Simulation summary

With r²SCAN, we obtain for Ni5Pt7 (Pmmm) a sizes of spin moments (with spin-orbit coupling, Pt) of 0.24 μB and a net spin moment (with spin-orbit coupling) of 6.15 μB per formula unit.
With r²SCAN, we obtain for Ni2Pd2Pt5 (C2/m) a sizes of spin moments (with spin-orbit coupling, Ni) of 1.10 μB, a sizes of spin moments (with spin-orbit coupling, Pd) of 0.20 μB, a sizes of spin moments (with spin-orbit coupling, Pt) of 0.22 μB and a net spin moment (with spin-orbit coupling) of 3.53 μB per formula unit.